Calculated properties

Crystal; Symmetry; Theory; DOS within ~0.4 eV of EF [states/eV per atom]
Au10HfCa; P6/mmm, No. 191; DFT (LDA); 0.473